DFT results

BaSn3 (Pm-3m); WC; lowest zone-center optical phonon frequency (negative if imaginary): -54.47 cm^-1
Al3PAs2 (Imm2); LDA; lowest zone-center optical phonon frequency (negative if imaginary): 93.76 cm^-1; ε∞ (isotropic average): 9.096; polarization-averaged long-wavelength refractive index: 3.016